{"compound": "α-quartz SiO2(0001) with a geminal silanol density of 9.7 nm⁻²", "system": "Cl atom (bonded to Mo; one of 4 alike) of intact adsorbed MoOCl4, θ = 0.70 nm⁻²", "method": "HSE06 ΔSCF on r2SCAN+rVV10 geometries", "remark": "not checked against measurements", "Cl 2p3/2 CLS vs. Mo-bonded Cl in gas-phase MoOCl4 [eV]": -0.87}
{"compound": "Al3Sc", "space_group": "Pm-3m", "system": "freestanding 0.61 nm thick membrane with (100) surface orientation, made, 3 atomic layers, Al-terminated on both sides, ordered Cl adlayer of 6 atoms/nm² on the top surface", "method": "r2SCAN", "remark": "this method missed its lab check on elements' work functions", "(Φ_top + Φ_bottom)/2 [eV]": 4.34}
{"compound": "clean cobalt (0001) surface", "system": "reaction MoO2Cl2 → MoOCl2* + O* at a full inhibitor layer of butanethiol (bound by BuSH → C4H9S* + ½ H2; 6.1 per nm²), 1.47 nm² supercell, gas pressure 10 Pa", "method": "transition-state theory on optB88-vdW//r2SCAN+rVV10", "remark": "not checked against measurements; from a constrained structure, not a true saddle; the inhibitors move aside, over an unknown barrier; the product can fall back, so it assumes a further step that takes 1 s; the top may be a constrained point on the way into the layer; with estimated vibrations", "log10(r_net / s⁻¹) per site at 250 °C, competing reactions neglected": -24.0, "log10(r_net / s⁻¹) per site at 400 °C, competing reactions neglected": -21.7, "log10(r_net / s⁻¹) per site at 550 °C, competing reactions neglected": -20.1}
{"compound": "Me-amd* + SiI2* formation from SiI2N(C(CH3)(NCH3))(CH3)* on (100)-oriented, Co/Si-terminated CoSi", "system": "Me-amd: N,N'-dimethylacetamidinate", "method": "harmonic transition-state theory on optB88-vdW//rev-vdW-DF2", "remark": "the same calculation in rev-vdW-DF2 missed its lab check on barriers; further bonds break past the saddle", "log10 k_fwd (s⁻¹) at 200 °C": 12.1, "log10 k_fwd (s⁻¹) at 300 °C": 12.3, "log10 k_fwd (s⁻¹) at 400 °C": 12.4, "300 °C reverse rate constant per site at unit coverages, log10(k/s⁻¹)": 3.4}
{"compound": "a Ge dangling bond (backed by two Ge and one O) near the interface of GeO2 on Ge(001)", "system": "0.9 Å into the Ge from interface 1, total charge 0, reaction: Ge-H → bare Ge + H in a nearby bond", "method": "RPBE", "remark": "one path at one site in one model; more than one step, with one saddle converged; not checked against measurements", "ΔE‡ (forward) [eV]": 1.61, "reverse barrier [eV]": 0.58}
{"compound": "reaction Rh(Me-amd)(CO)* → Rh(CO)* + Me-amd* on Al/Rh-terminated RhAl(110)", "system": "Me-amd: N,N'-dimethylacetamidinate", "method": "optB88-vdW//rev-vdW-DF2", "remark": "this method puts whole depositions too far uphill", "energy change of the surface reaction, each species adsorbed on its own [eV]": 0.28}
{"compound": "Ag_n cluster (n = 2) on a clean wurtzite ZnO(10-10) slab", "system": "lowest-energy isomer identified, without surface reaction", "method": "rev-vdW-DF2", "remark": "the same calculation in r2SCAN+rVV10 missed its lab check", "E_b/n relative to isolated adatoms (positive = attractive) [eV]": 0.72, "energy cost of splitting off one atom as an isolated adatom [eV]": 1.44, "energy per metal atom referenced to the bulk phase of the metal [eV]": 0.90, "mean adsorption energy per atom relative to free atoms (positive = exothermic) [eV]": 1.87}
{"compound": "amorphous indium-zinc oxide (1:2 In:Zn)", "system": "In atom (neighbours O at 2.12, 2.17, 2.18, 2.19 and 2.20 Å; nearest metal Zn at 2.87 Å; 2.19 Å from the defect) at an O vacancy (charge +1; the missing O was bonded to 3 In and 2 Zn; nearest metals Zn at 1.8 Å, In at 2.2 Å, In at 2.4 Å, Zn at 2.5 Å and In at 2.7 Å)", "method": "LAK on r2SCAN geometries", "remark": "a learned potential made the glass; it may ionize in a larger cell; this form is never the stable one in HSE06", "s-like net spin within the atom's PAW radius [electrons]": 0.034, "spin-up minus spin-down p occupancy of the atom's PAW sphere [electrons]": 0.036, "n_d↑ − n_d↓ in the atom's PAW sphere [electrons]": 0.010}
{"compound": "gas-phase dissociative electron attachment e⁻ + Hf(MeCp)2(OMe) → Hf(MeCp)2⁻ + OCH3", "method": "r2SCAN-D4//ωB97X-D3(BJ)", "remark": "not checked against measurements", "reaction threshold energy from thermochemistry at 0 K [eV]": 4.56}
{"compound": "the gas-phase dissociative electron attachment e⁻ + AsH2(SMe) → AsH(SMe)⁻ + H", "method": "CCSD(T)//ωB97X-D3(BJ)", "remark": "not checked against measurements", "reaction threshold energy from thermochemistry at 0 K [eV]": 1.46}
{"compound": "clean ruthenium (0001) surface", "system": "Hf(NO3)4 adsorbed on a full inhibitor layer of acetylacetone (enol) (bound by Hacac → C5H7O2* + ½ H2; 2.5 per nm²), 1.57 nm² of surface per supercell", "method": "rev-vdW-DF2//r2SCAN+rVV10", "remark": "not checked against measurements; it binds more strongly between the inhibitors; the adsorbed precursor is ionized, so this holds only at about one per cell", "non-dissociative adsorption energy (negative if bound) [eV]": -0.90}
{"compound": "a free-standing (111) film of 5 cation layers cut from cubic (Fm-3m) HfO2", "system": "at -1.5% biaxial strain, bare, held to its symmetry", "method": "r2SCAN+rVV10", "remark": "not checked against measurements; keeps its phase only while its symmetry is held", "vertical distance from cation layer 1 to cation layer 2, counted from the surface and averaged over the upper and lower faces [Å]": 2.920, "vertical distance from cation layer 2 to cation layer 3, counted from the surface and averaged over the upper and lower faces [Å]": 2.972}
{"compound": "Ne + V system (two neutral atoms in free space)", "system": "lowest-lying state found, unrestricted orbitals", "method": "scalar-relativistic r2SCAN", "twice the total spin projection (2S_z) at 0.4 Å": 1, "twice the total spin projection (2S_z) at 0.45 Å": 1, "twice the total spin projection (2S_z) at 0.5 Å": 1, "twice the total spin projection (2S_z) at 0.6 Å": 1, "twice the total spin projection (2S_z) at 0.7 Å": 1, "twice the total spin projection (2S_z) at 0.8 Å": 1}
{"compound": "Hf", "space_group": "P63/mmc", "system": "Ru_i diffusion", "method": "r2SCAN", "remark": "this method missed its lab check; a lower path may be missing", "highest transition-state energy, with the substitutional dopant as the zero of energy [eV]": 1.64}
{"compound": "Co adatom on a freestanding 2H-MoSe2 monolayer", "method": "rev-vdW-DF2", "remark": "not checked against measurements", "E_form of the neutral defect relative to bulk hcp Co [eV]": 2.84}
{"compound": "adlayer of Cp on Si-terminated NbSi2(10-12)", "system": "slab area 2.05 × 10⁻¹⁴ cm² per cell", "method": "rev-vdW-DF2", "remark": "not checked against measurements", "ΔE_f per adsorbate at 0.5 nm^-2 vs. CH4(g) and H2(g), mean [eV]": 5.08, "ΔE_f per adsorbate at 1.0 nm^-2 vs. CH4(g) and H2(g), mean [eV]": 5.11, "ΔE_f per adsorbate at 1.5 nm^-2 vs. CH4(g) and H2(g), mean [eV]": 5.22, "ΔE_f per adsorbate at 2.0 nm^-2 vs. CH4(g) and H2(g), mean [eV]": 5.29, "ΔE_f per adsorbate at 2.4 nm^-2 vs. CH4(g) and H2(g), mean [eV]": 5.35, "ΔE_f per adsorbate at 3.4 nm^-2 vs. CH4(g) and H2(g), mean [eV]": 5.44}
{"compound": "the aqueous cleavage of the Si-Si bond of Si(OH)3-SiH3 (a cluster model of silicon) by H3PO4", "system": "3 further explicit waters, etchant at 1 mol/L, associative path", "method": "ωB97M-V/C-PCM//B3LYP-D4", "remark": "this method missed its lab check; in ωB97M-V/SMD it lies below a neighboring minimum, so is no barrier from that side; the vibrations don't confirm a saddle", "first transition-state free energy referenced to the reactants at infinite separation (silicon–oxygen bond formation, 25 °C) [kJ/mol]": 46.2}
{"compound": "gaseous PCl2⁻", "system": "singlet, anion of: phosphorus dichloride", "method": "ωB97X-D3(BJ)", "ZPVE [eV]": 0.065}
{"compound": "wurtzite AlN doped with 33.3% Lu on the cation sites", "system": "(0001) growth plane, -3% biaxial strain, disorder represented by a single quasi-random Al32Lu16N48 supercell", "method": "r2SCAN", "remark": "not checked against measurements", "unit-cell parameter a [Å]": 3.216, "unit-cell edge c [Å]": 5.282}
{"compound": "amorphous indium-gallium oxide (3:1 In:Ga)", "system": "O atom (bonded to 3 In; 3.47 Å from the defect) at interstitial H (charge +1; as a hydroxyl; nearest metals In at 2.6 Å, In at 2.7 Å, In at 2.8 Å, Ga at 2.9 Å and In at 3.5 Å)", "method": "LAK on r2SCAN geometries", "remark": "such values missed their lab check; a learned potential made the glass", "¹⁷O quadrupolar coupling constant C_Q [MHz]": 5.07}
{"compound": "GaInO4Zn", "space_group": "P2/m", "system": "vacancy on the Ga sublattice (V_Ga), row-ordered Ga/Zn, charge state -2, S = 1/2, approximate Cs symmetry", "method": "DD-PBE0 on HSE06 geometries", "remark": "this charge is never the stable one; a lower, rearranged state exists; the state is in doubt", "net unpaired spin on all gallium atoms combined [electrons]": -0.01, "net unpaired spin on all indium atoms combined [electrons]": 0.00, "net unpaired spin on all oxygen atoms combined [electrons]": 0.99, "net unpaired spin on all zinc atoms combined [electrons]": 0.01}
{"compound": "amorphous Ta2O5 with 4.7 OH per 100 Å² of surface", "system": "reaction Hf(NMe2)4 → Hf(NMe2)3* + NMe2* (Hf(NMe2)4 = tetrakis(dimethylamido)hafnium), 1.27 nm² of surface per supercell", "method": "rev-vdW-DF2//r2SCAN+rVV10", "remark": "not checked against measurements; one patch of a glass that a learned potential made; the slab has a lower form", "reaction energy to the adsorbed products, relative to the separated reactants [eV]": -1.76}
{"compound": "wurtzite ZnO doped with 8.33% Ca on the cation sites", "system": "(0001) growth plane, +2% biaxial strain, disorder represented by a single quasi-random Zn44Ca4O48 supercell", "method": "r2SCAN+rVV10", "volume per cation [Å³]": 24.46, "lattice constant ratio (c/a)": 1.521, "mean dimensionless internal parameter, u": 0.3964, "mean biaxial stress (tension positive) [GPa]": 3.6}
{"compound": "bare Ge(001)-2×1 surface", "system": "reaction Ge2H6(g) → Ge2H5* + H* (dissociative adsorption) at the two atoms of one dimer (bare Ge and bare Ge), slab model with a 2.56 nm² lateral cell", "method": "r2SCAN+rVV10", "remark": "this method missed its lab check on barriers", "activation energy with respect to the adsorbed reactant [eV]": 0.56, "E_TS relative to separated reactants [eV]": -0.05, "reverse barrier [eV]": 1.94, "max(E_j − E_i) over all states i and later states j of the reaction path [eV]": 0.56}